Crystal	Symmetry	System	Method	Remark	Result
orthorhombic Fe2CoNi5 intermetallic	Pmmm	neutral Vac_Ni (site 4 of 4), 32-atom supercell, elemental reference states	PET-OMat-S (machine-learned potential)	-	defect formation energy 1.92 eV
Li2AuGa	F-43m	(110) surface, 8.7 Å film	r²SCAN	-	average nearest-neighbor distance 2.596 angstrom; z_max − z_min of the slab's atomic positions 6.830 angstrom; closest atom–atom distance 2.535 angstrom
InAl2P3	Cmc21	(100) surface, 12.0 Å film	rev-vdW-DF2	-	EA 4.02 eV
cubic Hf2ReIr intermetallic	Fm-3m	neutral Ir_Re, 32 atoms/cell	PBEsol	-	average outward movement of the atoms coordinating the defect site 0.010 angstrom; largest displacement of a host atom 0.010 angstrom
tetragonal cobalt nickel silicide Co2NiSi6 (100)	I4/mmm	7.5 Å thin film	PBE	-	average DOS within approximately ±0.2 eV of the Fermi level 0.528 states/eV per atom
LaYSc2O6	Cm	-	MACE-MPA-0 (machine-learned potential)	-	formation energy from the elements -3.59 eV atom⁻¹
trigonal gallium aluminum nitride GaAl5N6	P3m1	Si_N (site 5 of 6), substitution level 1/24	PBEsol	-	length of lattice vector a 3.132 angstrom; c-axis lattice parameter 15.51 angstrom; doped-site bond distance d_avg, averaged over the 4 nearest neighbours 2.208 angstrom; change in cell volume per atom 3.278 %
PbSiGe2	Pmn21	(100) surface, 6.3 Å film	PBE	-	work function φ 4.15 eV
monoclinic ordered HfGe0.5Si0.5O4	C2	neutral Vac_O (next to 1 Ge), 24 atoms/cell	r²SCAN	-	largest displacement of a host atom 0.336 angstrom
rhombohedral ordered Mg0.5Zn0.5SiO3	R3	-	rigid-ion Morse (force field)	-	bulk modulus K 194 GPa
InAlSb2	R3m	(11-20) surface, 9.1 Å film	HSE06@PBE	-	calculated VBM–CBM gap 1.35 eV
hexagonal zirconium selenide ZrSe	P6_3/mmc	Pb_Zr, substitution level 1/18	r²SCAN	-	average DOS within approximately ±0.4 eV of the Fermi level 0.442 states/eV per atom
NbMoSe4	Cm	sheet, 1 layer	r²SCAN+rVV10	doubtful: it includes the strain energy of another functional's geometry	formation energy from the elements -0.76 eV atom⁻¹
AuCu intermetallic	-	(110) thin film, approx. thickness 10 Å, Ir instead of the outermost Au	PBEsol	-	work function φ 5.37 eV
trigonal CuFeOSe (11-20)	P3m1	3.5 Å thin film	PBE	not the ground state	average DOS within approximately ±0.2 eV of the Fermi level 0.959 states/eV per atom; DOS spin polarization near EF -15.17 %; maximum spin magnetic moment on a single atom 2.857 Bohr magnetons
orthorhombic molybdenum ruthenium nitride MoRuN2 (100)	Pnnm	7.4 Å thin film	PBE	-	average nearest-neighbor distance 2.005 angstrom; z_max − z_min of the slab's atomic positions 6.391 angstrom; closest atom–atom distance 1.957 angstrom